First-principles data

formula, symmetry, system, theory, calculated largest Eg near the Fermi energy [eV], calculated electronic gap between occupied and empty levels [eV]
KPbF2Br, "C2/c, no. 15", "potassium-site rubidium, 1/6 substitution", DD-PBE0, 6.383, 6.383